Simulation summary

When negative charge carriers (e⁻) in Rb<sub>3</sub>MgH<sub>5</sub> in I4/mcm, #140 is calculated with HSE06 + spin-orbit coupling, the highest power factor over relaxation time (300 K) is 13 ×10¹⁰ W/(m K² s), the highest power factor over relaxation time (600 K) is 35 ×10¹⁰ W/(m K² s) and the highest power factor over relaxation time (900 K) is 58 ×10¹⁰ W/(m K² s). When electrons in Na4OBr2 in I4/mmm is calculated with HSE06 + spin-orbit coupling, the highest power factor over relaxation time (300 K) is 2.4 ×10¹⁰ W/(m K² s), the highest power factor over relaxation time (600 K) is 6.6 ×10¹⁰ W/(m K² s) and the highest power factor over relaxation time (900 K) is 12 ×10¹⁰ W/(m K² s). We ran r2SCAN + spin-orbit coupling on p-type carriers in Bi<sub>2</sub>Sn<sub>2</sub>Se<sub>5</sub> in P-3m1, #164 (remark: The undoped crystal's own electrons and holes change the coefficient by 10 μV/K or more up to 10¹⁹ per cm³ at 300 K, up to 10²⁰ at 600 K and up to 10²⁰ at 900 K, and the second set's often at heavier doping and lower temperature too. Those values hang on the gap, and on giving electrons and holes the same relaxation time. r2SCAN usually makes a gap too narrow. HSE06 gives these bands a gap of 0.14 eV) and found that its highest power factor over relaxation time (300 K) is 32 ×10¹⁰ W/(m K² s), its highest power factor over relaxation time (600 K) is 57 ×10¹⁰ W/(m K² s) and its highest power factor over relaxation time (900 K) is 59 ×10¹⁰ W/(m K² s). We ran HSE06 + spin-orbit coupling on p-type carriers in Ca[B(OH)<sub>4</sub>]<sub>2</sub>·2H<sub>2</sub>O in P2/c, #13 and found that its highest power factor over relaxation time (300 K) is 7.5 ×10¹⁰ W/(m K² s), its highest power factor over relaxation time (600 K) is 11 ×10¹⁰ W/(m K² s) and its highest power factor over relaxation time (900 K) is 11 ×10¹⁰ W/(m K² s).